Calculated properties

CoRuVSi3 [#160] ((0001) biaxial strain, ε = -2%) was studied in N12, where its DOS within ~0.2 eV of EF equals 0.611 states/eV per atom, its strain energy per atom equals 9.498 meV per atom and its mean biaxial stress (tension positive) equals -5.759 GPa.
Within GW (G0W0@r²SCAN), Zn2CdSe3 [#156] (under an applied pressure of 1.5 GPa) is found to have a calculated E_gap of 2.0 eV.
AlGaInN3 [#156] was studied in PET-OMat-S (machine-learned potential), where its lowest zone-centre optic mode frequency (negative when imaginary) equals 95.87 cm^-1, its average lattice thermal conductivity at room temperature equals 60.74 W/m·K, its in-plane (⊥ c) lattice thermal conductivity at room temperature equals 67.77 W/m·K, its c-axis κ_lat at room temperature equals 46.67 W/m·K and its Tr(κL)/3 at room temperature with zero isotopic mass variance equals 62.29 W/m·K.
ordered Sc3Al0.5Ga0.5N [#225] was studied in MS1, where its mean atomic volume equals 17 Å3/atom.